Computed values

r2SCAN+D3(BJ) run on triclinic C6H6N2O2Te (P-1), -2% (001) biaxial strain finished: longest distance from O to its first shell of neighbours = 1.249 Å
SevenNet-l3i5 (machine-learned potential) run on monoclinic Au2Al2GeO6 (C2/m) finished: lowest optical phonon at the zone centre (negative if imaginary) = 94.05 cm⁻¹
DFT (PBEsol) run on trigonal BaMgAg2Ta2O8 (P-3) finished: computed band gap = 2.22 eV
r2SCAN meta-GGA run on trigonal CNb2 (P-3m1) finished: density = 7.761 g/cm³, mean distance to the nearest neighbour = 2.197 Å, lattice constant a = 3.132 Å, lattice constant c = 4.981 Å, mean distance from the Nb site to its 3 nearest neighbours = 2.197 Å; vs observed: density = 7.85 g/cm³ (Mo2C type, x-ray), a = 3.128, c = 4.974 Å (Mo2C type, pseudohexagonal)